CaMnSbBr (Pmm2) by MACE-MPA-0 (machine-learned potential) (remark: not the ground state) => mean atomic volume 29.5 A^3/atom
InAlN2 (Cm) by GGA-PBE (remark: doubtful) => directionally averaged hole effective mass (harmonic mean) 0.826 m0
SnLi2Sc2 (P4/mbm) by PET-OMat-S (machine-learned potential) => mean atomic volume 20.2 A^3/atom
β-MgCl2 (P-3m1) by PBEsol+D3(BJ) => electron band mass 0.36 m0
alpha-MnS (Fm-3m) by LDA (remark: not the ground state) => total magnetic moment per atom 2.09 Bohr magnetons per atom
ReAsBr (P-6m2), on the lattice of RePBr by r²SCAN => density of states N(E) averaged over approximately E_F ± 0.2 eV 0.773 states/eV per atom, spin polarisation in the vicinity of the Fermi level 56.55 %, largest single-site spin moment (m_max) 2.046 μ_B
NiCo2Ir (P4/mmm), at 12 GPa by GGA-PBE => density of states N(E) averaged over approximately E_F ± 0.2 eV 1.501 states/eV per atom, mean Fermi speed 2.636 10⁵ m/s, spin polarisation in the vicinity of the Fermi level -31.07 %, largest single-site spin moment (m_max) 1.404 μ_B
VTaCdO6 (P-1), P-1 order with 67% unlike pairs by GGA-PBEsol => mean atomic volume 12.6 A^3/atom
AgSbSn2O6 (R3) by CHGNet 0.3.0 (machine-learned potential) => mean atomic volume 15.1 A^3/atom
ZrFeLi2F8 (I-4) by PBE+U => total magnetic moment per atom 0.33 Bohr magnetons per atom
SrBi2O6 (P-31m), +3% uniaxial strain along [0001] by HSE06@PBE => calculated VBM–CBM gap 2.84 eV; vs experiment: unstrained SrBi2O6 (P-31m): optical gap = 2.0 eV (diffuse reflectance)
1T-TiTe2 (P-3m1) by PBE+D3(BJ) (remark: doubtful) => c-axis resistivity–mean free path product 45.94 10⁻¹⁶ Ω m²